DFT results

DFT (LDA) predicts that SrS [Pm-3m] (at 4.5 GPa) has an electron effective mass of 0.31 m_e.

DFT-HSE06 predicts that Ag8Ni [I4/mmm, tetragonal] has a density of states within about 0.2 eV of the Fermi level of 0.250 states/eV per atom.

DFT-PBEsol gives Li2CuSbS4 [Pc, monoclinic] ((001)-plane biaxial strain: +2%) a calculated smallest direct gap of 0.847 eV.

DFT-r2SCAN predicts that SrIr2In9 [P6/mmm, hexagonal] ((11-20)-plane biaxial strain: +1.2%) has a lattice constant a of 8.994 Å, a lattice constant c of 4.306 Å, a density of 8.380 g/cm³, a mean distance to the nearest neighbour of 2.854 Å, a shortest distance from Sr to its first shell of neighbours of 3.825 Å and a longest distance from Sr to its first shell of neighbours of 4.497 Å.

DFT-PBEsol predicts that Zn3Mn3Se2Te4 [P3m1, trigonal] has a density of states within about 0.4 eV of the Fermi level of 0.456 states/eV per atom, a spin polarisation near the Fermi level of -70.97 % and a largest spin moment on one atom of 4.114 μB.

PET-OMat-S (machine-learned potential) gives V5AlC2 [Immm] a lowest optical phonon at the zone centre (negative if imaginary) of 141.2 cm⁻¹.

Experimentally, unstrained Sc5Ge3 (hexagonal, P63/mcm) has a = 7.94, c = 5.88 Å. DFT-r2SCAN predicts that Sc5Ge3 [P63/mcm, hexagonal] ((0001)-plane biaxial strain: +1.5%) has a lattice constant a of 8.055 Å, a lattice constant c of 5.862 Å, a density of 4.463 g/cm³, a mean distance to the nearest neighbour of 2.788 Å, a shortest distance from Ge to its first shell of neighbours of 2.755 Å and a longest distance from Ge to its first shell of neighbours of 3.414 Å.

DFT-r2SCAN gives Na2SrSe2 [P-3m1, trigonal] a formation energy of -1.69 eV/atom.

DD-PBE0 predicts that Ag2ZnSiO4 [Pc, monoclinic] has a calculated band gap of 2.56 eV.

MACE-MPA-0 (machine-learned potential) predicts that Ga7P2As2Sb3 [R3m, rhombohedral] (remark: without LO-TO splitting) has a highest zone-center phonon of 332 cm-1.

DFT-HSE06 gives Sc2SiS [R-3m, rhombohedral] a calculated band gap of 0.00 eV.

DFT-HSE06 gives HfCrN [P4/nmm] (+2% uniaxial strain along [001]) a density of states within about 0.2 eV of the Fermi level of 0.304 states/eV per atom, an energy relative to the unstrained cell of 5.751 meV/atom and a uniaxial stress, positive in tension of 7.443 GPa.

DFT-r2SCAN gives MnNi5Al4 [P4/mmm] a magnetic moment of 0.47 μB/atom.

PET-MAD-S 1.6 (machine-learned potential) gives AgAuZnSiTe4 [I-4, tetragonal] (remark: without LO-TO splitting) a highest zone-center phonon of 336 cm-1.

B3PW91 predicts that SnY4S7 [P-3m1, trigonal] (pressure: 0.5 GPa) has a calculated smallest direct gap of 2.551 eV.

DFT-PBEsol predicts that YIrAgAl5 [C2/m, monoclinic] (-1% axial strain in the [010] direction) has a density of states within about 0.4 eV of the Fermi level of 0.344 states/eV per atom, an energy relative to the unstrained cell of 0.642 meV/atom and a uniaxial stress, positive in tension of -1.305 GPa.

DFT-HSE06 predicts that CsClF6 [R-3m] (remark: doubtful: two programs disagree under PBEsol) has a refractive index at 193 nm of 1.449 and an extinction coefficient at 193 nm of 0.000.

DFT-PBEsol predicts that Ni8Ag [I4/mmm, tetragonal] has a calculated band gap of 0.00 eV.

PET-OMat-S (machine-learned potential) predicts that AuPd4 [Immm, orthorhombic] has a shear modulus (Hill average) of 33.63 GPa, a Young's modulus (Hill average) of 94.16 GPa, an energy relative to the I4/mmm structure of -3.70 meV/atom, a Poisson's ratio (Hill average) of 0.400, a longitudinal speed of sound in a polycrystal of 3.932 km/s and a transverse speed of sound in a polycrystal of 1.605 km/s.

MACE-MPA-0 (machine-learned potential) gives Pb2CSn [Ama2, orthorhombic] a formation energy of 0.73 eV/atom.

PET-OMat-S (machine-learned potential) predicts that V2In2C [P63/mmc] has a formation energy of -0.28 eV/atom.

DFT-HSE06 gives delta′-niobium mononitride [P63/mmc, hexagonal] (+3% axial strain in the [11-20] direction) a density of states within about 0.2 eV of the Fermi level of 0.140 states/eV per atom.

HSEsol+SOC predicts that Nb2NiBi [P21/m, monoclinic] ((010)-plane biaxial strain: -0.5%) has a calculated band gap of 0.00 eV.

SOGGA predicts that FePt2Zn [P4/mmm] has a magnetic moment of 0.86 μB/atom.